Calculated properties

SevenNet-0 (machine-learned potential) run on SrMgAu2Sn [I-4m2, no. 119] finished: bulk modulus B_0 = 57 GPa